Q: What does r²SCAN give for Sc2Hf2ZrCoNi4Sn5 in C2, #5?
A: The energy of formation is -0.62 eV per atom.

Q: What does r2SCAN+D4 give for LaAlN2 in I-42d, #122?
A: The energy of formation is -1.49 eV per atom.